Task: estimate the vdW-DF-C09 result for NiAu in C2/m.
Answer: DOS within ~0.2 eV of EF 1.224 states/eV per atom, avg. Fermi velocity vF 2.230 10⁵ m/s, spin polarization near EF -58.19 % and maximum local spin moment 0.355 μB

Q: What does GGA-PBE give for a neutral Pd vacancy (next to 6 Pd and 6 Pt) in PtPd2 in P-3m1 (24-atom cell, Pd-rich)?
A: The E_f is 0.9 eV.